First-principles data

r2SCAN meta-GGA gives ZnHgS₂ [I4̄2d] (remark: signs depend on the cell's orientation) a piezoelectric strain coefficient d14 of 11.7 pC/N and a piezoelectric strain coefficient d36 of 13.2 pC/N. HSE06+SOC predicts that holes in Mg2TiTa2N6 [C2/m] has a maximum power factor per unit relaxation time (PF/τ) at 300 K of 19 ×10¹⁰ W/(m K² s), a maximum power factor per unit relaxation time (PF/τ) at 600 K of 52 ×10¹⁰ W/(m K² s) and a maximum power factor per unit relaxation time (PF/τ) at 900 K of 85 ×10¹⁰ W/(m K² s). r2SCAN meta-GGA gives Nb₃TaLi₄O₁₂ [R3] (600 K) a cubic anharmonicity of the forces at classical thermal amplitudes as a percentage of the harmonic term of 22, a percentage contribution of four-phonon processes to the scattering of heat-carrying phonons of 11 and a coherence contribution to lattice thermal conductivity in percent of 39. r2SCAN+rVV10 gives CO2 [P42/mnm] a C RMS displacement per axis at 0 K of 0.078 angstrom and an O RMS displacement per axis at 0 K of 0.091 angstrom. r2SCAN and r2SCAN+rVV10 predicts that SmCsS₂ [R3̄m] has a static dielectric constant κ of 12.2. HSE06+SOC gives free carriers (electrons) in K₂OHBr [P2₁/m] a maximum power factor per unit relaxation time (PF/τ) at 300 K of 2.7 ×10¹⁰ W/(m K² s), a maximum power factor per unit relaxation time (PF/τ) at 600 K of 7.5 ×10¹⁰ W/(m K² s) and a maximum power factor per unit relaxation time (PF/τ) at 900 K of 14 ×10¹⁰ W/(m K² s). r2SCAN+SOC gives hole transport in BaCsPS₄ [Pnma] a thermopower at 600 K for a doping level of 1e+18 cm⁻³ of 682 μV/K, a thermopower at 600 K for a doping level of 1e+19 cm⁻³ of 484 μV/K, a thermopower at 600 K for a doping level of 1e+20 cm⁻³ of 285 μV/K and a thermopower at 600 K for a doping level of 1e+21 cm⁻³ of 95 μV/K. HSE06+SOC predicts that free carriers (electrons) in BaHfAs₂O₈ [C2/m] has a maximum power factor per unit relaxation time (PF/τ) at 300 K of 8.7 ×10¹⁰ W/(m K² s), a maximum power factor per unit relaxation time (PF/τ) at 600 K of 21 ×10¹⁰ W/(m K² s) and a maximum power factor per unit relaxation time (PF/τ) at 900 K of 33 ×10¹⁰ W/(m K² s). HSE06+SOC gives perovskite WLaN₃ a carrier concentration n = p in the undoped material at 900 K of 2.8e+15 per cm³. r2SCAN meta-GGA gives Ba3Ga2Ge4O14 [P321] (at 300 K) a 50% thermal conductivity accumulation frequency of 50 cm⁻¹ and a 90% thermal conductivity accumulation frequency of 127 cm⁻¹. r2SCAN meta-GGA gives NbSeO5 [P1] a refractive index n for polarisation along θ = 79° from z, φ = −77° from x of 1.871, a refractive index n for polarisation along θ = 65° from z, φ = −172° from x of 2.027 and a refractive index n for polarisation along θ = 27° from z, φ = 35° from x of 2.220. r2SCAN+SOC predicts that CuAgO₂ [C2/m] (remark: The undoped crystal's own electrons and holes change the coefficient by 10 μV/K or more up to 10²⁰ per cm³ at 300 K, up to 10²¹ at 600 K and up to 10²¹ at 900 K, and the second set's often at heavier doping and lower temperature too. Those values, of which some even have their sign reversed, hang on the overlap, and on giving electrons and holes the same relaxation time. r2SCAN can close a real gap. HSE06 gives these bands a gap of 0.83 eV) has an intrinsic σ/τ along the most conductive axis at 300 K of 16 ×10¹⁸ per Ω m s, an intrinsic σ/τ along the most conductive axis at 600 K of 40 ×10¹⁸ per Ω m s, an intrinsic σ/τ along the most conductive axis at 900 K of 68 ×10¹⁸ per Ω m s, an electrical conductivity divided by relaxation time (undoped, second-best conducting axis, 300 K) of 9.8 ×10¹⁸ per Ω m s, an electrical conductivity divided by relaxation time (undoped, second-best conducting axis, 600 K) of 21 ×10¹⁸ per Ω m s and an electrical conductivity divided by relaxation time (undoped, second-best conducting axis, 900 K) of 33 ×10¹⁸ per Ω m s. r2SCAN meta-GGA gives YSr₂SbO₆ [P2₁/c] a position of the strongest Raman peak of 743 cm⁻¹, a percentage share of the strongest Raman line in the spectrum's area of 38, an absolute Raman scattering efficiency of the strongest line of 92 ×10⁻⁹ per cm per sr, a Raman scattering efficiency dS/dΩ summed over all modes of 240 ×10⁻⁹ per cm per sr and an isotropic average of the electronic dielectric tensor of 3.70. HSE06+SOC predicts that hole transport in LiSi₂B [P4₂/nmc] has a thermopower at 900 K for a doping level of 1e+18 cm⁻³ of 549 μV/K, a thermopower at 900 K for a doping level of 1e+19 cm⁻³ of 358 μV/K, a thermopower at 900 K for a doping level of 1e+20 cm⁻³ of 214 μV/K and a thermopower at 900 K for a doping level of 1e+21 cm⁻³ of 145 μV/K. r2SCAN meta-GGA gives kesterite SnZnCu₂S₄ a √⟨u_c²⟩ of Cu at 298 K of 0.123 angstrom, a root-mean-square displacement of copper perpendicular to the c axis at 298 K of 0.124 angstrom, a √⟨u_c²⟩ of Zn at 298 K of 0.106 angstrom, a root-mean-square displacement of zinc perpendicular to the c axis at 298 K of 0.108 angstrom, a √⟨u_c²⟩ of Sn at 298 K of 0.090 angstrom and a root-mean-square displacement of tin perpendicular to the c axis at 298 K of 0.092 angstrom. PBEsol+SOC predicts that FeTaP [Pnma] has a resistivity at 300 K with current parallel to a of 59 μΩ cm, an electrical resistivity along the b axis at 300 K of 43 μΩ cm and a c-axis resistivity at 300 K of 59 μΩ cm.